At the DFT-LDA level, a (001) slab of α-cristobalite SiO2 in #92 (10.6 Å film) shows an E_vac − E_CBM of 3.89 eV. Experimentally, SiO2 (amorphous) has an electron affinity of 0.9 eV (298 K).

According to r²SCAN, a two-dimensional crystal of PbBrI in #160 (2 layers) (remark: doubtful) has an E_vac − E_CBM of 4.13 eV.

At the r²SCAN level, a two-dimensional crystal of GeBi2Te4 (under +1% of biaxial strain in its plane) (remark: doubtful) shows an E_vac − E_CBM of 4.84 eV.

At the GGA-PBE level, a (11-20) slab of GaP in #166 (5.8 Å film) shows an E_vac − E_CBM of 4.78 eV. In experiments on GaP (zincblende, F-43m), the electron affinity is 3.65 eV (300 K).

At the DFT-LDA level, a (11-20) slab of CuPt-ordered InP0.5As0.5 (4.2 Å film) shows an E_vac − E_CBM of 3.70 eV.

According to GGA-PBE, a (11-20) slab of ordered Hg0.5Zn0.5Te in #160 (8.8 Å film) has an E_vac − E_CBM of 3.72 eV.

At the revPBE+D3 level, a sheet of beta-GaSe in P63/mmc (3 layers) shows an E_vac − E_CBM of 3.67 eV. Experiment gives GaSe (phase not stated) an electron affinity of 3.35 eV.

At the GGA-PBE level, the (010) surface of KHS in P21/m (4.9 Å film) shows an E_vac − E_CBM of 1.83 eV.

At the GGA-PBEsol level, a (010) slab of PdSeS in #29 (11.7 Å film) shows an E_vac − E_CBM of 4.42 eV.

At the DFT-LDA level, a two-dimensional crystal of HfSeS in #156 (4 layers) (remark: doubtful) shows an E_vac − E_CBM of 5.35 eV.

According to DFT-LDA, a (110) slab of BeZnO2 in #122 (9.0 Å film) has an E_vac − E_CBM of 4.00 eV.

At the GGA-PBE level, a (001) slab of gamma-LiAlO2 (6.3 Å film) shows an E_vac − E_CBM of 2.47 eV.